Q: What does r2SCAN meta-GGA give for GdLaPt4 [No. 216]?
A: The highest spin magnetic moment among all atomic sites is 6.809 Bohr magnetons.

Q: What does DFT (PBEsol) give for ordered In0.5Ga0.5P0.5Sb0.5 [No. 160] (+1.5% equibiaxial strain in (0001), other strain components zero)?
A: The average nearest-neighbor distance is 2.497 Å, the smallest first-neighbour distance of gallium is 2.366 Å and the maximum distance from Ga to its first-shell neighbors is 2.646 Å.

Task: estimate the DFT-LDA result for FeS2Se2V [No. 187].
Answer: mean density of states in a window of roughly ±0.2 eV centred on EF 0.776 states/eV per atom, spin polarisation in the vicinity of the Fermi level -5.63 % and highest spin magnetic moment among all atomic sites 1.687 Bohr magnetons

Task: estimate the PBE+D3(BJ) result for S3SeSnZr [No. 156] (-2.4% equibiaxial strain in (0001)).
Answer: calculated Eg (direct) 1.187 eV